Q: What does one-shot HSE06 on r2SCAN+rVV10 orbitals and geometries give for a vacuum-separated Hf0.5Zr0.5O2 (001) slab containing 6 cation layers and constructed from the monoclinic structure (space group P21/c) (Hf and Zr in alternate planes, with 1 HF taken up on each face per 27 Å² cell) (remark: not checked against measurements; sensitive to the arrangement of H; the k-mesh can miss a band edge)?
A: The electron affinity (from the bulk band edge, face with the higher vacuum level) is 3.11 eV and the electron affinity (from the bulk band edge, face with the lower vacuum level) is 3.00 eV.

Task: estimate the one-shot HSE06 on r2SCAN+rVV10 orbitals and geometries result for a vacuum-separated HfO2 (101) slab containing 8 cation planes and constructed from the non-centrosymmetric orthorhombic structure (space group Pca2_1) (polar axis c, 1×2 cell, with 3 × (OH⁻ added on the positive face and H⁺ added on the negative face) per 73 Å² cell) (remark: not checked against measurements; sensitive to the arrangement of H; the k-mesh can miss a band edge).
Answer: electron affinity (from the bulk band edge, polarization's positive face) 1.22 eV and electron affinity (from the bulk band edge, polarization's negative face) 0.39 eV

Q: What does one-shot HSE06 on r2SCAN+rVV10 orbitals and geometries give for a free-standing (011) film of 8 cation layers cut from monoclinic (P21/c) ZrO2 (in-plane lattice relaxed, with areas as cut, bare) (remark: not checked against measurements; the k-mesh can miss a band edge)?
A: The electron affinity (from the bulk band edge, mean of both faces) is 1.87 eV.